Computed values

| crystal | space group | system | theory | remark | result |
|---|---|---|---|---|---|
| orthorhombic AgCNS | - | vanadium on the Ag site, 1 in 8 | HSE06 hybrid DFT | - | calculated energy gap between occupied and unoccupied states 1.495 eV; total spin magnetic moment of the cell 4 μB; largest on-site spin moment 2.346 μB |
| HgSnCs2Br6 | Fm-3m | neutral interstitial Sn, 40-atom cell | r2SCAN meta-GGA | doubtful: the moment doesn't fit the electron count, so bands are partly filled on this k-mesh | calculated energy gap between occupied and unoccupied states 0.000 eV |
| ZnAg2SiO4 | Pc | Re on the Zn site, 1 in 4 | HSE06 hybrid DFT | doubtful: two programs disagree under PBEsol | calculated energy gap between occupied and unoccupied states 1.450 eV; total spin magnetic moment of the cell 3 μB; largest on-site spin moment 1.642 μB |
| Cu2ZnGeTe4 | I-42m | Mg substituting for Zn, 1 in 4 | GGA-PBEsol | - | calculated energy gap between occupied and unoccupied states 0.000 eV |